First-principles data

MnBi2 (Pnnm) | DFT-PBEsol (remark: not the ground state) | net magnetic moment: 0.9 μB/atom